At the r²SCAN level, Na₂Cd₃HfO₆(001) surface (space group Fddd, No. 70) shows a surface energy σ of 0.87 J/m2.
At the r²SCAN level, lithium cyanamide(02-21) surface (space group R-3, No. 148) shows a surface energy σ of 0.51 J/m2.
According to r²SCAN, AgAlSi₂As₂P₂(102) surface (space group P-4, No. 81) (remark: may be polar) has a surface energy σ of 0.71 J/m2.
According to r²SCAN, CdHfN₂(10-17) surface (space group R-3m, No. 166) has a surface energy σ of 1.30 J/m2.